| Compound | Theory | Remark | Reaction energy (each species adsorbed separately) [eV] |
|---|---|---|---|
| elementary step Ir(CH2CHCH2)2* + O* → Ir(CH2CHCH2)(CH2CHCH)* + OH* on Ir(100) | rev-vdW-DF2 | this method puts whole depositions too far uphill | -0.45 |
| the reaction CH2CCH(CH2)O* + O* → CH2CH(O)CCH* + OH* on Rh(100) | RPBE//rev-vdW-DF2 | not checked against measurements | -0.47 |